Simulation summary

clean ruthenium (0001) surface, reaction Ru(EtCp)2 → C14H17Ru* + H* (by C-H scission; Ru(EtCp)2 = bis(ethylcyclopentadienyl)ruthenium) at a full inhibitor layer of methanesulfonic acid (bound by MeSO3H → CH3SO3* + ½ H2; 5.7 per nm²), 1.57 nm² cell by rev-vdW-DF2//r2SCAN+rVV10 (remark: not checked against measurements; includes a rearrangement of the surface; the inhibitors move aside, over an unknown barrier) -> E(adsorbed products) − E(separated reactants) 0.71 eV
elementary step HI(ads) + F(ads) → HF(ads) + I(ads) on Mo(110) by RPBE//rev-vdW-DF2 (remark: not checked against measurements) -> Δ_rE for separately adsorbed species -0.91 eV
methylated amorphous SiO2 (a model of SiOCH), with 2.8 Si-CH3 and 1.4 OH per nm², reaction O-H* + IMe → O* and (IMe·H)* (IMe = 1,3-dimethylimidazol-2-ylidene), 1.45 nm² cell by optB88-vdW//r2SCAN+rVV10 (remark: not checked against measurements; one patch of a glass that a learned potential made; the slab may have a lower form) -> E(adsorbed products) − E(separated reactants) -1.64 eV
H-capped silicon (100)-(2×1) surface, one H on each atom of the dimers, reaction Si-H* + Ru(tmm)(CO)3 → Si-Ru(CO)3(tmm·H)* (Ru(tmm)(CO)3 = tricarbonyl(trimethylenemethane)ruthenium), 1.18 nm² cell by HSE06-D3(BJ)//r2SCAN+rVV10 (remark: not checked against measurements) -> E(adsorbed products) − E(separated reactants) -0.98 eV
Al(CH₃CH(CH₂)CH₃)(acac)* decomposition to Al(CH₃CH(CH₂)CH₃)* + acac* over Al₃Sc(111) (Al/Sc-terminated), acac: acetylacetonate by RPBE//rev-vdW-DF2 (remark: this method puts whole depositions too far uphill) -> Δ_rE for separately adsorbed species -0.30 eV
reaction CF3C(O)2CHC(CF3)O* → hfac* + O* on Rh(211), hfac: hexafluoroacetylacetonate by optB88-vdW//rev-vdW-DF2 (remark: not checked against measurements) -> Δ_rE for separately adsorbed species -0.87 eV
clean tungsten (110) surface, reaction Ta(NtBu)(NMe2)3 → Ta(NtBu)(NMe2)2* + NMe2* (Ta(NtBu)(NMe2)3 = (tert-butylimido)tris(dimethylamido)tantalum), 1.13 nm² cell by RPBE//r2SCAN+rVV10 (remark: not checked against measurements) -> E(adsorbed products) − E(separated reactants) -0.79 eV
bond scission of adsorbed SiCl₃CH₃ that gives SiCl₂CH₃* and Cl* on iridium (111) by RPBE//rev-vdW-DF2 (remark: not checked against measurements) -> Δ_rE for separately adsorbed species -0.78 eV